Computed values

KNa2ZnH5 [#71], -1% biaxial strain in the (001) plane
functional: r2SCAN
longest K–X distance (X = first-shell neighbor): 2.861 Å
out-of-plane strain normal to (001): 0.465 %